First-principles data

## AlIn2Sc3N6 (P2/m), Va_In⁰ defect, 24-atom simulation cell
optB86b-vdW results
remark: doubtful
net spin moment of the cell: 0.111 μB
largest spin moment on one atom: 0.044 μB

## PdPt2Co5 (I4/mmm), Fe_Co defect (next to 6 Co, 2 Pd and 4 Pt), 1-in-20 replacement
r²SCAN results
remark: doubtful: the cells may differ in a second way, such as a distortion that only some of them made, so their differences needn't come from the stated change
net spin moment of the cell: 45.67 μB

## Ga2Te5 (I4/m), Co_Te defect (4-fold site), 1-in-20 replacement
r2SCAN+rVV10 results
net spin moment of the cell: 1 μB
largest spin moment on one atom: 1.334 μB

## Hg2Cd4S5Se (P3m1), Bi_Hg defect (next to 1 S and 3 Se), 1-in-6 replacement
LDA results
remark: doubtful
net spin moment of the cell: 0.149 μB
largest spin moment on one atom: 0.045 μB